{"formula": "Sr3Si2As4", "sg": "C2/c", "case": "face: (0 0 1), atoms: as cut", "xc": "a search for surface states (r2SCAN)", "calculated part of the gap that surface states fill [eV]": 0.38, "calculated reach of filled surface states into the gap [eV]": 0.00, "calculated reach of empty surface states into the gap [eV]": 0.38}
{"formula": "YAg3Te3", "sg": "R-3", "case": "face: (1 0 1)", "xc": "a search for surface states (r2SCAN+rVV10)", "calculated part of the gap that surface states fill [eV]": 0.00, "calculated reach of filled surface states into the gap [eV]": 0.00, "calculated reach of empty surface states into the gap [eV]": 0.00}
{"formula": "Y3InO6", "sg": "Ia-3", "xc": "a search for surface states (r2SCAN)", "calculated part of the gap that surface states fill [eV]": 0.43, "calculated reach of filled surface states into the gap [eV]": 0.43, "calculated reach of empty surface states into the gap [eV]": 0.00}
{"formula": "ordered Ga0.5Al0.5N", "sg": "Pna21", "case": "face: (0 1 0)", "xc": "a search for surface states (r2SCAN)", "calculated part of the gap that surface states fill [eV]": 0.47, "calculated reach of filled surface states into the gap [eV]": 0.09, "calculated reach of empty surface states into the gap [eV]": 0.38}